DFT results

[HSE06] HfO₂ [Pca2₁], La–Y defect pair (La_{Hf}–Y_{Hf}), charge -1, spin 1/2, about C1 symmetry, nucleus: Hf with 7 O at 2.03 to 2.27 Å, 2.06 Å from the atom with the most spin (remark: this charge is never the stable one; the electron may be partly the host's own; the isotropic part lacks core polarization): isotropic component of the ¹⁷⁷Hf hyperfine tensor = -25.6 MHz, dipolar ¹⁷⁷Hf hyperfine coupling constant T (A∥ = a_iso + 2T) = -0.76 MHz